First-principles data

With DFT-r2SCAN, we obtain for Al3 Co1 (space group Pm-3m) (+1.5% axial strain in the [111] direction) a minimum optical phonon frequency ω_min at the Γ point (imaginary modes negative) of 139.8 1/cm. With DFT-PBE, we obtain for ordered PbZr0.5Hf0.5O3 (space group Pmm2) a computed minimum direct band gap of 2.548 eV. With HSE06@PBE, we obtain for C2 Hf1 Si1 (space group R3m) (+1.5% axial strain in the [1-100] direction) a computed band gap of 1.97 eV. Calculations on C2 Cs1 Lu1 O6 (space group C2/c) (-1% axial strain in the [100] direction) with DFT-r2SCAN (remark: doubtful) yield a mh* (harmonic average over directions) of 2.942 m₀.